crystal & symmetry & case & method & remark & result \\
\hline
rutile SnO2 & - & defect pair of nitrogen incorporated on the oxygen sublattice and tantalum incorporated on the tin sublattice (N_{O}–Ta_{Sn}), in its lowest form at each charge & HSE & the pair may not be bound; its two charges lie on unlike sites or axes; not checked against measurements & transition level above valence band (+1/0) 1.54 eV; pressure coefficient of the transition level's height above the valence band (+1/0) -7 meV/GPa; pressure coefficient of the transition level's depth below the conduction band (+1/0) 62 meV/GPa \\
ordered Ga0.875Al0.125As & F-43m & tantalum incorporated on the aluminum sublattice (Ta_{Al}), an ordered alloy & G0W0 from r2SCAN + r2SCAN relaxation energies & spin-orbit coupling matters here, and is left out; less sure for a partly filled d or f shell; a charge may not be stable; not converged with the cell's size; not checked against measurements & transition level above valence band (+2/+1) 0.37 eV \\
ordered Ga0.75Al0.25P & P-43m & tin incorporated on the gallium sublattice (Sn_{Ga}), an ordered alloy & r2SCAN with HSE06 band edges + a hydrogenic model with r2SCAN's band mass & this method missed its lab check & transition level above valence band (+1/0) 2.25 eV; transition level below conduction band (+1/0) 0.04 eV \\
ordered ZnSe0.25S0.75 & P-43m & titanium interstitial defect (Ti_{i}), an ordered alloy & G0W0 from r2SCAN + r2SCAN relaxation energies & a lower state may be missing; less sure for a partly filled d or f shell; an unsure finite-size correction; a charge may not be stable; the host's gap may be too narrow; a doubtful quasiparticle; not converged with the cell's size; not checked against measurements & transition level above valence band (+4/+3) 0.56 eV \\
substitutional Ta at the W site in a freestanding 2H-WS2 monolayer under a tensile biaxial strain of 2% & - & - & rev-vdW-DF2 & such values missed their lab check & transition level above valence band (+1/0) -0.28 eV; transition level below conduction band (+1/0) 1.73 eV; transition level relative to the vacuum level (+1/0) -6.15 eV; transition level above valence band (0/-1) 0.50 eV; transition level below conduction band (0/-1) 0.95 eV; transition level relative to the vacuum level (0/-1) -5.36 eV \\
extra Cl atom on the Se side of free-standing Janus monolayer WSSe in the 2H phase & - & - & HSE & depends on the cell's size; such values missed their lab check & transition level above valence band (+1/0) -0.22 eV; transition level below conduction band (+1/0) 2.46 eV; transition level relative to the vacuum level (+1/0) -6.04 eV \\
ordered In0.25Al0.75P & P-43m & silver incorporated on the indium sublattice (Ag_{In}), an ordered alloy & DD-RSH-CAM & less sure for a partly filled d or f shell & transition level above valence band (+1/0) 0.34 eV; transition level below conduction band (+1/0) 2.21 eV; transition level above valence band (0/-1) 0.84 eV; transition level below conduction band (0/-1) 1.71 eV; transition level above valence band (-1/-2) 1.30 eV; transition level below conduction band (-1/-2) 1.25 eV \\
diamond cubic Si & Fd-3m & defect pair of a substitutional bismuth atom and a silicon self-interstitial (Bi_{Si}–Si_{i}), net spin 1 μB at charge +2 and 0 μB at charge +1, in a metastable form at charge +2 & r²SCAN & one charge is never the lowest (negative U); the pair isn't bound at some charges; this method missed its lab check & transition level above valence band (+2/+1) 0.07 eV; transition level below conduction band (+2/+1) 0.70 eV \\
zincblende GaAs & F-43m & defect pair of magnesium incorporated on the gallium sublattice and a hydrogen interstitial defect (Mg_{Ga}–H_{i}), in its lowest form at each charge & r²SCAN & the pair may not be bound; one charge would lose its carrier to a band & transition level above valence band (0/-2) 1.05 eV; pressure coefficient of the transition level's height above the valence band (0/-2) -18 meV/GPa; pressure coefficient of the transition level's depth below the conduction band (0/-2) 129 meV/GPa \\
alpha-quartz GeO2 & - & lithium incorporated on the germanium sublattice (Li_{Ge}) & r2SCAN with HSE06 band edges & the host's gap may be too narrow; the carriers probably lie mostly on the host's atoms & transition level above valence band (+2/+1) 1.96 eV; transition level below conduction band (+2/+1) 3.52 eV; transition level above valence band (+1/0) 2.39 eV; transition level below conduction band (+1/0) 3.09 eV; transition level above valence band (0/-1) 2.66 eV; transition level below conduction band (0/-1) 2.83 eV \\
monoclinic Ga2O3 & - & defect pair of beryllium incorporated on the gallium sublattice and lithium incorporated on the gallium sublattice (Be_{Ga}–Li_{Ga}), in its lowest form at each charge & HSE & its two charges lie on unlike sites or axes; not checked against measurements & transition level above valence band (0/-1) 1.27 eV; pressure coefficient of the transition level's height above the valence band (0/-1) 10 meV/GPa; pressure coefficient of the transition level's depth below the conduction band (0/-1) 36 meV/GPa \\
m-HfO2 & - & defect pair of carbon incorporated on the oxygen sublattice and tin incorporated on the hafnium sublattice (C_{O}–Sn_{Hf}), on the O site with 3 Hf neighbours at a mean 2.08 Å, net spin 2 μB at charge 0 and 1 μB at charge -1, in a metastable form at charge -1 & DD-r2SCAN & one charge is never the lowest (negative U); the spin is unsure & transition level above valence band (0/-1) 3.67 eV; transition level below conduction band (0/-1) 2.91 eV \\
3R-MoS2 & R3m & iodine incorporated on the sulfur sublattice (I_{S}), on the 3a site with 3 Mo neighbours at a mean 2.40 Å & DD-RSH-CAM & this method missed its lab check & transition level above valence band (+1/0) 0.91 eV; transition level below conduction band (+1/0) 0.42 eV; transition level above valence band (0/-1) 1.19 eV; transition level below conduction band (0/-1) 0.13 eV \\
alpha-quartz SiO2 & P3221 & As on Si's site next to Ga on Si's site, in its lowest form at each charge & DD-r2SCAN & the pair may not be bound; its two charges lie on unlike sites or axes; not checked against measurements & transition level above valence band (0/-2) 7.38 eV; pressure coefficient of the transition level's height above the valence band (0/-2) 65 meV/GPa; pressure coefficient of the transition level's depth below the conduction band (0/-2) 64 meV/GPa \\
Mg3CdTe4 & P-43m & Cu on Mg's site, an ordered alloy & r2SCAN+rVV10 with HSE06 band edges & spin-orbit coupling matters here, and is left out; less sure for a partly filled d or f shell; the host's gap may be too narrow; this method missed its lab check & transition level above valence band (+1/0) 0.30 eV; transition level below conduction band (+1/0) 2.45 eV; transition level above valence band (0/-1) 0.93 eV; transition level below conduction band (0/-1) 1.83 eV \\
Ge4SeS3 & P-1 & Ti on Ge's site, an ordered alloy, on the 2i site with 3 S neighbours at a mean 2.44 Å & r2SCAN+rVV10 with HSE06 band edges & less sure for a partly filled d or f shell; a charge may not be stable; this method missed its lab check & transition level above valence band (+2/+1) 0.05 eV; transition level below conduction band (+2/+1) 1.57 eV; transition level above valence band (0/-2) 1.32 eV; transition level below conduction band (0/-2) 0.29 eV \\
zincblende CdTe & F-43m & palladium incorporated on the cadmium sublattice (Pd_{Cd}) & DD-RSH-CAM & spin-orbit coupling matters here, and is left out; less sure for a partly filled d or f shell; a charge may not be stable & transition level above valence band (-1/-2) 1.93 eV; transition level below conduction band (-1/-2) 0.03 eV \\
zeta-Nb2O5 & - & vanadium incorporated on the niobium sublattice & r2SCAN with HSE06 band edges & less sure for a partly filled d or f shell; the host's gap is unsure; this method missed its lab check & transition level above valence band (0/-1) 2.91 eV; transition level below conduction band (0/-1) 1.15 eV; transition level above valence band (-1/-2) 3.47 eV; transition level below conduction band (-1/-2) 0.59 eV \\
In4AsP3 & P-43m & interstitial Au, an ordered alloy & r2SCAN+rVV10 with HSE06 band edges + a hydrogenic model with r2SCAN's band mass & a lower state may be missing; spin-orbit coupling matters here, and is left out; less sure for a partly filled d or f shell & transition level above valence band (+1/0) 1.14 eV; transition level below conduction band (+1/0) 0.01 eV \\
4H-SiC & P6_3mc & defect pair of magnesium incorporated on the silicon sublattice and a fluorine interstitial defect (Mg_{Si}–F_{i}), on the hexagonal site of Si, net spin 1 μB at charge -2 and 0 μB at charge -3 & DD-r2SCAN & one charge is never the lowest (negative U); the pair isn't bound at some charges & transition level above valence band (-2/-3) 2.30 eV; transition level below conduction band (-2/-3) 1.21 eV \\
ordered Ga0.5Al0.5Sb & P-4m2 & nitrogen interstitial defect (N_{i}), an ordered alloy & G0W0 from r2SCAN + r2SCAN+rVV10 relaxation energies & a lower state may be missing; spin-orbit coupling matters here, and is left out; a charge may not be stable; not converged with the cell's size; not checked against measurements & transition level above valence band (+1/0) 0.12 eV \\
hexagonal La2O3 & P-3m1 & interstitial Mn & HSE & a lower state may be missing; less sure for a partly filled d or f shell; r2SCAN misplaces the host's 4f levels; the host's gap may be too narrow; this method missed its lab check & transition level above valence band (+1/-1) 4.52 eV; transition level below conduction band (+1/-1) 0.72 eV; transition level above valence band (-1/-3) 4.78 eV; transition level below conduction band (-1/-3) 0.45 eV; transition level above valence band (-3/-5) 4.88 eV; transition level below conduction band (-3/-5) 0.36 eV \\
ordered Mg0.125Zn0.875Se & F-43m & tin incorporated on the selenium sublattice (Sn_{Se}), an ordered alloy, on the 16e site with 4 Zn neighbours at a mean 2.47 Å & r2SCAN with HSE06 band edges & an unsure finite-size correction; may be too deep; the host's gap may be too narrow & transition level above valence band (+4/+2) 0.35 eV; transition level below conduction band (+4/+2) 2.15 eV \\
rhombohedral TiBaO3 & R3m & silicon incorporated on the oxygen sublattice (Si_{O}) & HSE & an unsure finite-size correction; the host's gap is unsure & transition level above valence band (+6/+4) 2.66 eV; transition level below conduction band (+6/+4) 1.50 eV \\